{"compound": "SrMg2O3", "space_group": "Immm", "method": "DFT (PBEsol)", "formation enthalpy [eV atom⁻¹]": -2.71}
{"compound": "Cu2Pd5Sb", "space_group": "Fmmm", "system": "neutral antimony-on-copper antisite (site 1 of 2), 32-atom supercell, referenced to the pure elements", "method": "OFR2", "remark": "doubtful: it includes the strain energy of another functional's geometry", "formation enthalpy [eV]": -0.87}
{"compound": "Ca2MgPd2", "space_group": "Immm", "method": "r2SCAN meta-GGA", "mean atomic volume [A^3/atom]": 22.7}
{"compound": "(010) Sn2Zn2Sr surface", "space_group": "P21/m", "system": "t_film = 9.0 Å", "method": "HSE06 hybrid DFT", "electronic density of states near the Fermi level (within about 0.2 eV) [states/eV per atom]": 0.242}
{"compound": "SnGeSi4", "space_group": "P-3m1", "system": "neutral germanium self-interstitial, 36-atom supercell, referenced to the pure elements", "method": "PET-OMat-S (machine-learned potential)", "formation enthalpy [eV]": 2.55}
{"compound": "AlPdCoSc", "space_group": "F-43m", "method": "DFT (PBEsol)", "electronic density of states near the Fermi level (within about 0.2 eV) [states/eV per atom]": 0.682, "Fermi-surface average of v_F [10⁵ m/s]": 3.926, "spin polarisation of the electronic states near the Fermi level [%]": -5.63, "highest spin magnetic moment among all atomic sites [Bohr magnetons]": 0.447}
{"compound": "Ga3Cu8Ca3", "space_group": "P-1", "system": "hafnium-for-calcium substitution (15-fold site), 1 of 6 replaced", "method": "r²SCAN+SOC", "electronic density of states near the Fermi level (within about 0.4 eV) [states/eV per atom]": 0.409}
{"compound": "SiGe", "space_group": "P21/m", "system": "neutral germanium-on-silicon antisite (next to 3 Ge and 1 Si), supercell size: 48 atoms, chemical potential limit: Ge-rich", "method": "r2SCAN meta-GGA", "formation enthalpy [eV]": 0.01}
{"compound": "RhKSe2", "space_group": "C2/m", "method": "HSE06 hybrid DFT", "mean atomic volume [A^3/atom]": 23.0}
{"compound": "Y5Ge3", "space_group": "Fmmm", "system": "indium-for-germanium substitution (9-fold site), 1 of 12 replaced", "method": "BEEF-vdW", "remark": "doubtful: it includes the strain energy of another functional's geometry", "substitution energy E_sub [eV]": 1.31}
{"compound": "MoSCl3", "space_group": "P-1", "system": "selenium-for-chlorine substitution (site 2 of 3), 1 of 24 replaced", "method": "r²SCAN+D3(BJ)", "total magnetic moment per cell [Bohr magnetons]": 7, "highest spin magnetic moment among all atomic sites [Bohr magnetons]": 0.777}
{"compound": "Al3GaIn2Sb6", "space_group": "Pmm2", "method": "r2SCAN meta-GGA", "computed maximum gap around the Fermi energy [eV]": 0.842, "computed occupied-unoccupied gap [eV]": 0.842}
{"compound": "NaCaVO4", "space_group": "Cmcm", "system": "Nb substituting for V, 1 in 4", "method": "HSE06 hybrid DFT", "substitution energy E_sub [eV]": -0.15}
{"compound": "IrCaSr2", "space_group": "Pnma", "method": "r²SCAN+rVV10", "electronic density of states near the Fermi level (within about 0.4 eV) [states/eV per atom]": 0.530}
{"compound": "(10-10) ScCaSe2 surface", "space_group": "R-3m", "system": "t_film = 3.4 Å", "method": "DFT (PBEsol)", "electronic density of states near the Fermi level (within about 0.2 eV) [states/eV per atom]": 0.843}
{"compound": "Sc5SiSe4S", "space_group": "C2/m", "method": "vdW-DF2", "remark": "doubtful: it includes the strain energy of another functional's geometry", "enthalpy of mixing ΔH_mix from the C2/m end members Sc5SiSe5 and Sc5SiS5 [meV per atom]": 5.347}
{"compound": "(0001) SnPd2Sc2 surface", "space_group": "R-3m", "system": "t_film = 9.8 Å", "method": "HSE06 hybrid DFT", "computed energy band gap [eV]": 0.00}
{"compound": "Bi2Pd4Ca3", "space_group": "C2/m", "system": "neutral palladium vacancy (10-fold site), 36-atom supercell, referenced to the pure elements", "method": "vdW-DF-cx", "remark": "doubtful: it includes the strain energy of another functional's geometry", "formation enthalpy [eV]": 0.49}
{"compound": "Hf5TiNbN7", "space_group": "R3m", "system": "Sn substituting for Hf (site 4 of 5), 20% Sn", "method": "DFT-LDA", "electronic density of states near the Fermi level (within about 0.4 eV) [states/eV per atom]": 0.269}
{"compound": "In2F3", "space_group": "C2/m", "method": "HSE06 hybrid DFT", "computed minimum vertical band gap [eV]": 2.872}
{"compound": "AgCa2Si3", "space_group": "Fmmm", "system": "platinum-for-silver substitution, 1 of 4 replaced", "method": "r2SCAN meta-GGA", "substitution energy E_sub [eV]": -2.05}
{"compound": "(110) Cu2Ag3 surface", "space_group": "P4mm", "system": "t_film = 8.1 Å", "method": "HSE06 hybrid DFT", "remark": "doubtful: it includes the strain energy of another functional's geometry", "γ_surf [J/m²]": 0.97}
{"compound": "Te2As2Se", "space_group": "R-3m", "system": "two-dimensional (2D) nanosheet, 2 ML", "method": "LAK", "E_vac − E_VBM [eV]": 4.70}
{"compound": "Ti2ZnO", "space_group": "Cmcm", "system": "(001) surface, 10.3 Å film", "method": "DFT-LDA", "electronic density of states near the Fermi level (within about 0.2 eV) [states/eV per atom]": 0.713}
{"compound": "(010) Zn2ZrSc surface", "space_group": "Cmcm", "system": "t_film = 4.7 Å", "method": "DFT-LDA", "computed energy band gap [eV]": 0.00}
{"compound": "(100) MnNaRb2F6 surface", "space_group": "I4/mmm", "system": "t_film = 5.9 Å", "method": "DFT (PBEsol)", "γ_surf [J/m²]": 0.38}
{"compound": "Mg6TiO8", "space_group": "Fm-3m", "system": "Na substituting for Mg, 1 in 24", "method": "PET-OMat-S+D3(BJ) (machine-learned potential)", "substitution energy E_sub [eV]": 2.90}
{"compound": "(010) Zn2MgTe3 surface", "space_group": "Cc", "system": "t_film = 19.8 Å", "method": "HSE06 hybrid DFT", "E_vac − E_VBM [eV]": 5.84}
{"compound": "AuNi4Y2As3", "space_group": "P-4m2", "system": "neutral yttrium-on-nickel antisite (site 1 of 3), 30-atom simulation cell", "method": "BEEF-vdW", "electronic density of states near the Fermi level (within about 0.4 eV) [states/eV per atom]": 0.503}
{"compound": "InScS3", "space_group": "Cmc21", "system": "two-dimensional (2D) nanosheet, 2 ML", "method": "DFT-LDA", "cleavage energy [J/m²]": 0.20}
{"compound": "Cu4MgCaSi2Se6Te2", "space_group": "Cm", "method": "DFT (PBEsol)", "electron effective mass m* [m₀]": 0.14}
{"compound": "manganese monoboride", "space_group": "I41/amd", "system": "vanadium-for-manganese substitution, 1 of 16 replaced", "method": "r2SCAN meta-GGA", "a-axis lattice constant [angstrom]": 2.961, "lattice parameter c [angstrom]": 15.38, "mean dopant–neighbour distance over the 7 closest atoms [angstrom]": 2.213, "volumetric strain based on volume per atom [%]": 0.376}